zinc-blende CdS (No. 216), Cu_{i} by DD-RSH-CAM (remark: a lower state may be missing; this method missed its lab check on levels) → emission width at 300 K (electron capture at charge +2) 0.40 eV
a free-standing (111) film of 5 cation layers cut from polar orthorhombic (Pca21) ZrO2, polar axis c, with 3 H2O taken up on each face per 46 Å² cell by r²SCAN+rVV10 (remark: not checked against measurements) → energy of the crystal that it was cut from relative to the bulk monoclinic (P21/c) phase 34.8 meV per cation
the reactant complex of the gas-phase abstraction IrH(CO)4 + H → Ir(CO)4 + H2, doublet by r²SCAN-D4//ωB97X-D3(BJ) (remark: not checked against measurements; strong spin-orbit coupling is left out) → enthalpy at 298 K relative to the separated reactants 0.1 kJ/mol
rutile F2Mg, Sb_{Mg} by DFT-HSE06 (remark: a charge may not be stable; the host's gap may be too narrow) → transition level above valence band (+3/+2) 2.08 eV, transition level below conduction band (+3/+2) 7.38 eV, transition level above valence band (+2/+1) 2.12 eV, transition level below conduction band (+2/+1) 7.34 eV
OH-terminated amorphous SiO2 (4.1 OH nm⁻²), reaction O-H* + Hf(NMe2)4 → O-Hf(NMe2)3* + HNMe2 (Hf(NMe2)4 = tetrakis(dimethylamido)hafnium) at a full inhibitor layer of trimethoxy(phenyl)silane (bound by SiPh(OMe)3 + H* → SiC8H11O2* + CH4O; 2.1 per nm²), 1.45 nm² of surface per supercell by optB88-vdW//r²SCAN+rVV10 (remark: not checked against measurements; one patch of a glass that a learned potential made; the slab has a lower form) → reaction energy (from the separated reactants to the adsorbed products) -1.49 eV, reaction energy (from the separated reactants to the separated products) -1.33 eV
an N vacancy near the interface of Si3N4 on the polar faces of Al0.25Ga0.75N, 1.8 Å into the amorphous Si3N4 from interface 2, the N face, (000-1), of Al0.25Ga0.75N against Si3N4, at a site bonded to 3 Si by TASK (remark: one site in one model; a metastable level in HSE06; the carrier is trapped on other atoms nearby; the same calculation in HSE06 missed its lab check) → transition level above valence band of Al0.25Ga0.75N (0/-1) 1.32 eV
reaction CCHC* → CHC* + C* on Ru(0001) precovered with 3.9 CO per nm², slab area 1.02 × 10⁻¹⁴ cm² per cell by rev-vdW-DF2 (remark: not checked against measurements) → reaction energy (each species adsorbed separately) -0.16 eV
a single Mo adatom on one layer of pseudomorphic Mo on Ta(110) by transition-state theory on PBEsol with r²SCAN+rVV10's prefactor (remark: not checked against measurements; the added element's arrangement is assumed) → rate per path of hopping in the easiest direction (25 °C) 3.2 s⁻¹, rate per path of hopping in the easiest direction (100 °C) 710 s⁻¹, rate per path of hopping in the easiest direction (250 °C) 330000 s⁻¹, rate per path of hopping in the easiest direction (400 °C) 1e+07 s⁻¹
c-Si, (Zn_{Si}–Cu_{i}) defect complex, charge +1, spin 1, about C3v symmetry, nucleus: Si with 4 Si at 2.35 to 2.38 Å and 1 Cu at 2.55 Å, 2.35 Å from the atom with the most spin, mean of 3 alike by DD-PBE0 on HSE06 geometries (remark: the ground state is unsure; probably depends on the cell's size) → net spin on the atom (in its Voronoi cell) 0.013 electrons
AlBrCl3 adsorbate on Al3Ta(110), Al-terminated by rev-vdW-DF2 → net Bader charge on the adsorbate -1.86 e, work function change on adsorption (one adsorbate per 1.4 nm²) 0.57 eV, highest harmonic wavenumber of the adsorbate 301 cm-1
BH* → B* + H* on Mo(111) by harmonic transition-state theory on r²SCAN+rVV10//rev-vdW-DF2 (remark: the same calculation in rev-vdW-DF2 missed its lab check on barriers) → log10 of the forward rate constant in s⁻¹ (200 °C) 8.4, log10 of the forward rate constant in s⁻¹ (300 °C) 9.1, log10 of the forward rate constant in s⁻¹ (400 °C) 9.6, log10 of the backward rate constant in s⁻¹ (300 °C, per site at unit coverages) 8.4
a-Al2O3 with F coverage of 7.2 nm⁻², Cl atom (bonded to B, and to Al of the surface; Cl-B 1.88 Å, Cl-surface Al 2.59 Å) of intact adsorbed BCl3, adsorption density 0.90 nm⁻² by PBEsol ΔSCF on r²SCAN+rVV10 geometries (remark: not checked against measurements; one small patch, and a learned potential made the glass; the surface is metastable, as it has a lower form; partly dissociated, with a bond stretched by over 18%; at best metastable, as a reacted form is lower; a bond of the surface opens) → core-level Cl 2p3/2 binding-energy shift (relative to Cl bonded to B in gaseous BCl3) -0.87 eV
NiSi (Pnma), MnP-type structure, axes b < a < c, in biaxial tension in (010), equal strains in the plane, free along its normal by DFT-r2SCAN (remark: not well converged with the k-mesh, so an early peak may not be real) → mean in-plane true stress (at 16% biaxial strain) 21.0 GPa, mean in-plane true stress (at 17% biaxial strain) 22.0 GPa, mean in-plane true stress (at 17.6% biaxial strain) 22.4 GPa, mean in-plane true stress (at 18% biaxial strain) 22.1 GPa, mean in-plane true stress (at 18.5% biaxial strain) 21.3 GPa, mean in-plane true stress (at 19% biaxial strain) 19.6 GPa
gas-phase reaction Al(CH3)3 + cyclo[OSiH2OSiH2OSiH2] → Al(OSiH2OSiH2OSiH2CH3)(CH3)2, second reactant: a molecular model of a siloxane ring of three Si; surface modeled: silica by transition-state theory with Eckart tunneling on r²SCAN-D4//ωB97X-D3(BJ) (remark: not checked against measurements) → log10 of the rate constant in cm³ molecule⁻¹ s⁻¹ (100 °C, high-pressure limit) -17.9, log10 of the rate constant in cm³ molecule⁻¹ s⁻¹ (200 °C, high-pressure limit) -17.2, log10 of the rate constant in cm³ molecule⁻¹ s⁻¹ (300 °C, high-pressure limit) -16.8, log10 of the rate constant in cm³ molecule⁻¹ s⁻¹ (400 °C, high-pressure limit) -16.4
diamond (C), As_{C}, charge 0, spin 1/2, about C3v symmetry, nucleus: C with 4 C at 1.54 Å, 6.13 Å from the atom with the most spin by DFT-HSE06 (remark: the cell is far too small for this state) → principal ¹³C hyperfine value (smallest in size) 23.8 MHz, principal ¹³C hyperfine value (middle in size) 23.8 MHz, principal ¹³C hyperfine value (largest in size) 23.8 MHz, core-polarization part of the isotropic ¹³C hyperfine coupling 0.62 MHz
hydroxylated monoclinic HfO2(-111), with 2.3 terminal OH and 2.3 bridging OH per nm², C atom (in C13H17HfO; bonded to 3 H and O) of the adsorbed product of the step O-H* + Hf(MeCp)2Me(OMe) → O-Hf(MeCp)2(OMe)* + CH4, coverage 0.76 per nm² by PBEsol ΔSCF on r²SCAN+rVV10 geometries (remark: not checked against measurements; the product may have lower forms) → core-level C 1s binding-energy shift (relative to C bonded to 3 H and O in gaseous Hf(MeCp)2Me(OMe)) -0.52 eV